[PBE] H4CoO2BrCl (Cm): average distance from the Co site to its 2 nearest neighbors = 2.011 Å
[AM05] Hf4In2BO (P-3m1): computed energy band gap = 0.0 eV
[PW91] ScTiO3 (R-3c): density of states N(E) averaged over approximately EF ± 0.2 eV = 0.423 states/eV per atom, spin polarisation near the Fermi level = 92.50 %, maximum site-projected spin moment = 0.769 μ_B
[r2SCAN+SOC] CdI2-type MgBr2: computed energy band gap = 5.1 eV [measured: band gap = 8.2 eV]
[LDA] Fe3Co3Si2 (R3m), +1% biaxial strain in the (0001) plane: computed energy band gap = 0.0 eV
[PBE] BaCaFe2O6 (P4/mmm): volume = 12 A^3/atom
[PET-OMat-S (machine-learned potential)] Fe3Pt3PdNi5 (Pm): formation enthalpy = -0.1 eV/atom
[PET-OMat-S (machine-learned potential)] BiNbO4 (Cmmm): GH = 60.62 GPa, Hill-averaged Young's modulus = 160.1 GPa